Calculated properties

- Br-covered Mo(211) at a coverage of 8.3 Br atoms/nm², starting from the clean surface, removal of one surface atom as MoBr4(g), A = 0.97 nm² per surface cell: rev-vdW-DF2//r2SCAN+rVV10 (remark: not checked against measurements; an upper bound; r2SCAN+rVV10's magnetism here may be an artefact) removal energy at the easiest site found, with any ligands taken from the surface 8.14 eV
- pre-reaction complex of the gas-phase ligand exchange WH2Br3 + SiH4 → WH3Br2 + SiH3Br, doublet spin state: PBE0-D3(BJ)//ωB97X-D3(BJ) (remark: not checked against measurements; strong spin-orbit coupling is left out) enthalpy minus the summed enthalpies of the isolated reactants, all at 298 K -21.3 kJ/mol
- reactant complex of the gas-phase ligand exchange Ti(N(CH3)2)2Cl2 + BH3 → TiH(N(CH3)2)2Cl + BH2Cl, singlet state: PW6B95-D3(BJ)//ωB97X-D3(BJ) (remark: not checked against measurements) enthalpy minus the summed enthalpies of the isolated reactants, all at 298 K -38.1 kJ/mol
- conversion of adsorbed HCOOH to adsorbed CHOH plus adsorbed oxygen on Ru(0001) covered beforehand by 1.3 hfac per nm², 1.59 nm² cell, hfac: hexafluoroacetylacetonate: harmonic transition-state theory on optB88-vdW//rev-vdW-DF2 (remark: the same calculation in rev-vdW-DF2 missed its lab check on clean surfaces' barriers; any barrier to entering the layer is left out) log10 of the reactive sticking coefficient at 300 °C, neglecting site blocking by the layer -2.7
- gas-phase ligand exchange between AlH(CH3)2 and SiCl(CH3)3 to form AlH(CH3)Cl and Si(CH3)4: transition-state theory with Eckart tunneling on PBE0-D3(BJ)//ωB97X-D3(BJ) (remark: not checked against measurements) log10 of the high-pressure-limit rate constant (cm³ molecule⁻¹ s⁻¹) at 100 °C -27.0, log10 of the high-pressure-limit rate constant (cm³ molecule⁻¹ s⁻¹) at 200 °C -24.6, log10 of the high-pressure-limit rate constant (cm³ molecule⁻¹ s⁻¹) at 300 °C -22.9, log10 of the high-pressure-limit rate constant (cm³ molecule⁻¹ s⁻¹) at 400 °C -21.8
- gaseous GaH2(NHtBu), name: (tert-butylamido)dihydridogallium: G0W0@ωB97X-D3(BJ)//ωB97X-D3(BJ) (remark: not checked against measurements) vertical ionization energy from occupied level 2 (counted from the HOMO, degenerate levels as one) 11.0 eV, vertical ionization energy from occupied level 3 (counted from the HOMO, degenerate levels as one) 11.2 eV, vertical ionization energy from occupied level 4 (counted from the HOMO, degenerate levels as one) 12.2 eV, vertical ionization energy from occupied level 5 (counted from the HOMO, degenerate levels as one) 13.2 eV, vertical ionization energy from occupied level 6 (counted from the HOMO, degenerate levels as one) 13.2 eV, vertical ionization energy from occupied level 7 (counted from the HOMO, degenerate levels as one) 13.9 eV
- amorphous oxide with a metal composition of In:Ga:Zn = 5:1:3, Zn atom (bonded to 4 O; 3.94 Å from the defect) at an O vacancy holding one H (charge +1; as H on metal; the missing O was bonded to 1 In, 1 Ga and 1 Zn; nearest metals Ga at 1.7 Å, Zn at 1.8 Å, In at 2.3 Å, Zn at 3.4 Å and In at 3.5 Å): r²SCAN (remark: not checked against measurements; a learned potential made the glass; without the cell's charged background, about 0.2 eV higher per unit of positive charge; with the core hole its sign may differ) Zn 1s binding energy shift in the initial-state approximation, relative to the Zn mean in the pristine film 0.12 eV, initial-state ΔBE(Zn 1s) vs. the same atom without the defect 0.01 eV
- cubic Y2O3 (Ia-3), Co on Y's site, on the Y site with 6 O neighbours at a mean 2.28 Å, net spin 3 μB at charge +1 and 4 μB at charge 0, in a metastable form at charge +1: HISS (remark: the same atoms are lower as another defect; this method missed its lab check) (1+/0) donor level above the valence band 0.85 eV, (1+/0) donor level below the conduction band 5.58 eV
- amorphous SiO2 with a surface OH density of 4.1 nm⁻², band of the bend of OH bonded to Si (mixed with the motion of the slab's own bonds; the higher in wavenumber of 2 such; one mode per cell) at the reacting site before the step O-H* + SiPh(OMe)3 → O-SiPh(OMe)2* + MeOH, A_cell = 1.5 nm²: PBEsol (remark: such values missed their lab check in r2SCAN+rVV10; one small patch, and a learned potential made the glass; less sure, as it couples to atoms that were held) ν̃_harm 852 cm⁻¹
- SiH3N(CH3)2(ads) → N(CH3)2(ads) + SiH3(ads) on TaSi2(10-12) (Si termination, F precoverage 15.7 nm⁻²), lateral cell area: 1.53 nm²: harmonic transition-state theory on r2SCAN+rVV10//rev-vdW-DF2 (remark: the same calculation in rev-vdW-DF2 missed its lab check on clean surfaces' barriers; the surface itself rearranges; the layer rearranges into a lower form than its reference; it may split as it lands; the layer has a lower arrangement that the search missed; the barrier may be too high, as the path starts above the reactants' lowest state; counts from the reactant's rearranged layer; the top may be too high, as its layer is in a higher form than the reactant's; the search may have missed a lower arrangement of the layer; may include a further rebuilding of the surface; only an estimate, as no saddle converged; may be too fast, as any rise to the separated fragments isn't counted) lg(k_fwd/s⁻¹) at 200 °C -9.5, lg(k_fwd/s⁻¹) at 300 °C -5.9, lg(k_fwd/s⁻¹) at 400 °C -3.3
- a-Al2O3 (7.2 OH/nm²), C atom (in C2H6Al; bonded to 3 H and Al; one of 2 alike) of the adsorbed product of the step O-H* + AlMe3 → O-AlMe2* + CH4, adsorbed at a surface density of 0.90 × 10¹⁴ per cm²: r2SCAN ΔSCF on r2SCAN+rVV10 geometries (remark: not checked against measurements; one small patch, and a learned potential made the glass; the surface is metastable, as it has a lower form; the product may have lower forms) C 1s core-level shift (CLS) referenced to C coordinated by 3 H and Al in the free AlMe3 molecule -0.78 eV, initial-state component of the C 1s chemical shift with respect to C with one Al and 3 H neighbours in trimethylaluminium vapour 0.15 eV, final-state effect on the carbon 1s binding-energy shift relative to carbon bonded to 3 H and Al in gas-phase TMA -0.93 eV
- amorphous oxide with a metal composition of In:Ga:Zn = 1:4:1, In atom (with a share of the trapped electrons; neighbours O at 2.16, 2.16 and 2.17 Å; nearest metal Zn at 2.63 Å; 4.05 Å from the defect) at an O vacancy holding one H (charge -1; as H on metal; the missing O was bonded to 1 In, 1 Ga and 1 Zn; nearest metals Ga at 1.7 Å, In at 2.0 Å, Zn at 2.2 Å, Ga at 3.2 Å and Ga at 3.7 Å): LAK on r2SCAN geometries (remark: such values missed their lab check, which had only other elements; a learned potential made the glass; metals trap two of the electrons, and in HSE06 such forms are almost never as stable as charge +1) QCC C_Q for In-115 -312 MHz, electric field gradient asymmetry parameter 0.62
- amorphous oxide with a metal composition of In:Ga:Zn = 2:1:3, O atom (bonded to 2 Ga and 2 Zn; 3.79 Å from the defect) at interstitial H (charge +1; as a hydroxyl; nearest metals Ga at 2.2 Å, Zn at 2.4 Å, Zn at 2.6 Å, Ga at 2.9 Å and In at 2.9 Å): r²SCAN (remark: such values missed their lab check; a learned potential made the glass) C_Q(¹⁷O) -1.66 MHz, electric field gradient asymmetry parameter 0.46
- gas-phase silylation Rh(hfac)(CO)2 + SiH2Cl2 → Rh(SiHCl2)(CO)2 + Hhfac, Hhfac: hexafluoroacetylacetone (enol), hfac: hexafluoroacetylacetonate: ωB97M-V//ωB97X-D3(BJ) (remark: not checked against measurements; an atom bridges the metal and another atom in the product) H(products) − H(reactants) at 298 K 92.3 kJ/mol, Gibbs free energy change for the reaction at 100 °C and 1 bar 78.1 kJ/mol, Gibbs free energy change for the reaction at 200 °C and 1 bar 74.4 kJ/mol, Gibbs free energy change for the reaction at 300 °C and 1 bar 70.6 kJ/mol, Gibbs free energy change for the reaction at 400 °C and 1 bar 66.9 kJ/mol
- PtSSe-on-ZrS2 bilayer, AbC BcA stacked, with the PtSSe layer ordered S-Pt-Se upward, stacking notation starts at the bottom, capitals mark anions, common in-plane lattice imposed on the layers: r2SCAN+rVV10 (remark: not checked against measurements) theoretical E_gap 1.10 eV
- gas-phase protolysis Nb((CH3)3CN)(N(CH3)2)3 + (CH3)2NNH2 → Nb(CH3N(CH3)NH)((CH3)3CN)(N(CH3)2)2 + HN(CH3)2: PW6B95-D3(BJ)//ωB97X-D3(BJ) (remark: the same calculation in ωB97M-V missed its lab check on activation energies) 298 K activation enthalpy for the singlet channel measured from the separated-reactant asymptote 21.5 kJ/mol
- 4H-SiC, interstitial N (N_i), 4H phase, in the -1 charge state: r²SCAN d(N–Si) for the 3rd nearest Si atom 1.99 Å, N–Si bond-stretching force constant k (3rd closest Si atom) 0.5 eV/Å², distance between N and its 2nd closest neighboring C atom 2.36 Å, bond-stretching force constant between nitrogen and its 2nd closest carbon atom 7.5 eV/Å², 4th shortest N–Si interatomic distance 2.47 Å, spring constant along the line from nitrogen to the 4th closest silicon atom 1.9 eV/Å²
- reaction Ru(Me-amd)* + H* → Ru* + HMe-amd* on Al/Ru-terminated RuAl(110), HMe-amd: N,N'-dimethylacetamidine, Me-amd: N,N'-dimethylacetamidinate: RPBE//rev-vdW-DF2 (remark: the saddle is only one stage's, and another may be higher; DFT didn't follow the whole path) activation energy Ea (reference: reactants adsorbed separately) 2.42 eV
- baddeleyite (ZrO2), C–Al complex (CO–AlZr), charge +3, on the O site with 3 Zr at 2.05 to 2.16 Å, atom: C with 2 O at 1.27 to 1.32 Å and 1 Al at 1.94 Å, part of the defect: r²SCAN ground-state Bader charge of C 1.05 e
- anatase TiO2 co-doped with 4 Zn and 8 Ta on Ti sites per 12 formula units, stress-free P-1 cell, most stable atomic arrangement found: r2SCAN+rVV10 (remark: not checked against measurements) ECN of Zn 5.3, maximum deviation of zinc from its ideal crystallographic position 0.12 Å, maximum deviation of oxygen from its ideal crystallographic position 0.29 Å
- ZrCl4/Al(CH3)3/H2 thermal ALD of ZrAl3 on Al-terminated D0₂₃ ZrAl3(110), doses: 10 Pa for 2 s then 100 Pa for 10 s then 100 Pa for 10 s, with 5 s purges: a mean-field microkinetic model on optB88-vdW//rev-vdW-DF2 (worse than guessing on published processes) (remark: this model missed its lab check; saturation is unsure, as dense layers rebuild the surface; no growth of ZrAl3, with solid ZrH2 favoured; that may be false, as this functional puts deposition too far uphill) net per-cycle Al growth at 100 °C -0.018 atoms/nm², net per-cycle Zr growth at 100 °C 0.0059 atoms/nm²
- reaction Rh(EtCp)(cod)* → Rh(cod)* + (EtCp)* on Rh(111) precovered with 5.7 NH per nm², 1.57 nm² cell, cod: 1,5-cyclooctadiene: harmonic transition-state theory on rev-vdW-DF2 (remark: this method missed its lab check on clean surfaces' barriers; the saddle is mainly another motion than the bond's breaking; may be too fast, as any rise to the separated fragments isn't counted) lg(k_fwd/s⁻¹) at 200 °C 1.4, lg(k_fwd/s⁻¹) at 300 °C 3.4, lg(k_fwd/s⁻¹) at 400 °C 4.9
- ferroelectric Pca21-phase ZrO2 with uncompensated V_O (3.12% of O sites), (001) thin film, ε_biaxial = 0%, Zr32O62 supercell, coherent switching by interchange of the polar and spacer layers: r2SCAN+rVV10 anion switching displacement relative to the cations (mean) 0.586 Å, average effective charge carried by an anion during switching -2.04 e
- Ga-doped antipolar orthorhombic Pbca Hf0.5Zr0.5O2 with 12.5% Ga on the cation sites and 3.12% charge-compensating O vacancies on the O sites, in-plane lattice fixed to the polar phase's (111) plane at +2% biaxial strain, most stable orientation of this phase, one Hf14Zr14Ga4O62 special quasirandom structure: r2SCAN+rVV10 effective coordination number (ECN) of O 3.3, average bond length of O 2.124 Å